vacancy-compensated Sr-doped Pca2₁ Hf$_{0.5}$Zr$_{0.5}$O$_{2}$, Sr on 6.25% of cation sites and vacancies on 3.12% of O sites ((001) film at -2% biaxial strain, one quasi-random Hf15Zr15Sr2O62 cell, uniform polarization reversal with the polar and spacer layers swapping roles) was studied in r2SCAN+rVV10, where its average anion displacement relative to the cations equals 0.538 Å and its mean effective charge of an anion over its switching displacement equals -2.05 e. Within r2SCAN+rVV10, vacancy-compensated Cr-doped Pca2₁ HfO$_{2}$, Cr on 12.5% of cation sites and vacancies on 3.12% of O sites (stress-free, one quasi-random Hf28Cr4O62 cell, uniform polarization reversal through the tetragonal structure) (remark: the tetragonal structure is distorted) is found to have an average anion displacement relative to the cations of 0.446 Å and a mean effective charge of an anion over its switching displacement of -1.92 e.